DFT results

Within DFT-PBEsol, a P$_{\mathrm{As}}$ center (5-fold site) in Ni$_{3}$Ca$_{2}$As$_{4}$ (space group P4mm) (1 in 16) is found to have a ΔE$_{sub}$ of -0.54 eV.
ordered Mg$_{0.75}$Zn$_{0.25}$O(100) surface (space group P4/nmm) (6.0 Å film) was studied in rVV10, where its electron affinity χ equals 3.66 eV.
AlIn$_{2}$Sr$_{2}$ (space group C2/m) was studied in MACE-MPA-0 (machine-learned potential), where its heat of formation equals -0.38 eV atom⁻¹.
Within DFT-HSE06, a thin (100)-oriented layer of NiRb$_{3}$O$_{2}$ (about 9 Å thick, with K for the outermost Rb) is found to have a magnetic moment of 0.17 μ_B/atom.